Calculated properties

According to r2SCAN, rhombohedral Ir3S8 (R-3) has a C33 of 203.8 GPa, a C44 of 101.3 GPa, a Poisson's ratio (Hill) of 0.215, a vL (polycrystal) of 5.668 km s⁻¹, a transverse sound velocity vt of the polycrystalline aggregate of 3.415 km s⁻¹ and an elastic-constant Debye temperature TD of 439.5 K. According to r2SCAN, tetragonal CaCoMnP2 (I-4m2) has a C33 of 73.12 GPa, a C44 of 77.49 GPa, a Poisson's ratio (Hill) of 0.170, a vL (polycrystal) of 6.277 km s⁻¹, a transverse sound velocity vt of the polycrystalline aggregate of 3.958 km s⁻¹ and an elastic-constant Debye temperature TD of 530.3 K.